Within GGA-PBEsol, the platinum zinc aluminum silicide Pt2Zn4AlSi [P-6m2] is found to have a near-Fermi-level density of states (DOS, window half-width ≈ 0.2 eV) of 0.159 states/eV per atom, an arithmetic mean of the Voigt and Reuss shear moduli of 53.70 GPa, a Young's modulus (Voigt–Reuss–Hill average) of 143.3 GPa, a single-crystal elastic constant C11 of 257.6 GPa, a single-crystal elastic constant C12 of 147.4 GPa and a single-crystal elastic constant C13 of 57.48 GPa.
intermetallic Ag5Mg [R32] was studied in GGA-PBEsol, where its near-Fermi-level density of states (DOS, window half-width ≈ 0.2 eV) equals 0.282 states/eV per atom.
C54 TiSi2 [Fddd] (+1.2% uniaxial strain along [100]) was studied in DFT-LDA, where its near-Fermi-level density of states (DOS, window half-width ≈ 0.2 eV) equals 0.373 states/eV per atom.
Within HSE, the titanium oxide Ti2O [Pnnm] (fixed Zr2O cell) is found to have a near-Fermi-level density of states (DOS, window half-width ≈ 0.2 eV) of 0.400 states/eV per atom.
Within DFT-LDA, intermetallic MgZrIn6 [P4/mmm] is found to have a near-Fermi-level density of states (DOS, window half-width ≈ 0.2 eV) of 0.472 states/eV per atom.
Within HSE, the tantalum molybdenum carbide Ta3MoC4 [Pmmm] is found to have a near-Fermi-level density of states (DOS, window half-width ≈ 0.2 eV) of 0.317 states/eV per atom, an arithmetic mean of the Voigt and Reuss shear moduli of 238.1 GPa, a Young's modulus (Voigt–Reuss–Hill average) of 583.5 GPa, a polycrystalline Poisson's ratio ν (Hill average) of 0.225, a polycrystalline longitudinal elastic wave velocity v_l of 7.131 km s⁻¹ and a S-wave velocity of the polycrystalline material of 4.246 km s⁻¹.
Within MS-PBEl, Zr2LiAu [P4/mmm] is found to have a near-Fermi-level density of states (DOS, window half-width ≈ 0.2 eV) of 1.044 states/eV per atom and an average electron speed at the Fermi level of 3.763 10⁵ m/s.
intermetallic AuInGa2 [P4/mmm] was studied in WC, where its near-Fermi-level density of states (DOS, window half-width ≈ 0.2 eV) equals 0.403 states/eV per atom.
the hafnium cobalt zinc germanide HfCo2ZnGe2 [P-3m1] was studied in vdW-DF2, where its near-Fermi-level density of states (DOS, window half-width ≈ 0.2 eV) equals 0.828 states/eV per atom.
Within r²SCAN, intermetallic Ta2Li [P21/m] (fixed Ta2Cu cell) is found to have a near-Fermi-level density of states (DOS, window half-width ≈ 0.2 eV) of 1.001 states/eV per atom.
CoAgSn4 [P4/mmm] was studied in GGA-PBEsol, where its near-Fermi-level density of states (DOS, window half-width ≈ 0.2 eV) equals 0.501 states/eV per atom, its arithmetic mean of the Voigt and Reuss shear moduli equals 22.84 GPa, its Young's modulus (Voigt–Reuss–Hill average) equals 62.53 GPa, its single-crystal elastic constant C11 equals 113.4 GPa, its single-crystal elastic constant C12 equals 78.15 GPa and its single-crystal elastic constant C13 equals 58.70 GPa.
Within r2SCAN-L, the ruthenium lithium silicide Ru3LiSi2 [P4/mmm] (fixed Ru3ZnSi2 cell) is found to have a near-Fermi-level density of states (DOS, window half-width ≈ 0.2 eV) of 0.727 states/eV per atom.